Formula & Functional & Remark & Segregation energy referenced to the identical defect in bulk CoSi2 (negative values favor segregation) [eV] \\
\hline
diffusion of the pair of substitutional B and a vacancy on Si sites along the Σ11 (113)[1-10] symmetric tilt grain boundary in fluorite CoSi2 & r²SCAN & not checked against measurements & -2.30 \\